* CTe3Ti3 (P21/m): HSE06 calculated band gap with spin-orbit coupling 0.00 eV
* AcF6H2Rb (C2/c): r2SCAN hole mass (along c) 3.4 m_e
* FeSi2Tb2 (C2/m): r2SCAN absorption of a small sphere in water (400 to 700 nm) 15 μm²/μm³, absorption of a small sphere in water (700 to 1350 nm) 5.1 μm²/μm³
* BaCClNS (P21/m): r2SCAN r2SCAN gap without the coupling 4.50 eV
* Al3Co (P42/mnm): r2SCAN elastic constant (C11) 247 GPa, elastic constant (C12) 60.2 GPa, elastic constant (C13) 83.1 GPa, elastic constant (C33) 155 GPa, elastic constant (C44) 101 GPa, elastic constant (C66) 73.6 GPa
* CdMoO6U (P42nm): r²SCAN+U shifted to the HSE06 gap calculated onset above band gap 0.34 eV, onset of direct absorption at 10 per μm 2.06 eV, direct absorption at 589 nm 11 per μm, efficiency of an ideal solar cell 0.5 μm thick by direct absorption 22.5 %
* CuTa2O6 (Imm2): r²SCAN+U mean Bader basin volume (Cu) 9.6 Å³, mean Bader basin volume (Ta) 9.1 Å³, mean Bader basin volume (O) 13.4 Å³
* Mg2ScZr (P4/mmm): r2SCAN states at the Fermi level per eV per atom of its element (Sc 3d) 1.20, states at the Fermi level per eV per atom of its element (Zr 4d) 1.36
* O3SrTa (Imma): r2SCAN permittivity at 633 nm (ε1) -1.6, permittivity at 633 nm (ε2) 0.46
* UCo5 (R-3m): r2SCAN (remark: elastically unstable) density 11.2 g/cm³
* CaCuAs (P63/mmc): r2SCAN electrons per atom (filled shells, Cu 3d) 9.8, band centre from the valence band top (filled shells, Cu 3d) -3.72 eV, electrons per atom (filled shells, As 4s) 1.7, band centre from the valence band top (filled shells, As 4s) -11.87 eV, electrons per atom (filled shells, As 4p) 4.7, band centre from the valence band top (filled shells, As 4p) -3.65 eV
* HfNTaZr2 (P4/mmm): r2SCAN mean interband ε2 from 800 to 2500 nm 31